Compound; System; Functional; Remark; Result
clean Al(111); "surface Al atom (bonded to 11 Al, and to Zn of the adsorbate; 2.3 Å below the adsorbate-free surface's top heavy atom; one of 2 alike) beside the adsorbed product of the step ZnEt* → Zn* + Et* (earlier: ZnEt2 dissociates at its bond to Et), θ = 0.91 nm⁻²"; PBEsol ΔSCF on r²SCAN+rVV10 geometries; "its lab check passed, but had no case like this; the product may have lower forms"; "Al 2p3/2 core-level binding energy (CLBE, Fermi-level reference, aligned to one measured peak) 72.68 eV; Al 2p3/2 core-level shift with respect to the substrate line 0.04 eV"
clean α-Al2O3(0001) surface; "surface Al atom (bonded to 3 O, and to N of the adsorbate; 0.4 Å above the adsorbate-free surface's top heavy atom) beside intact adsorbed NH, θ = 0.73 nm⁻²"; PBEsol ΔSCF on r²SCAN+rVV10 geometries; its calibration, in a metal, may not carry over; Al 2p3/2 binding energy (referenced to the vacuum level of the adsorbate-free surface, calibrated to one measured line) 78.52 eV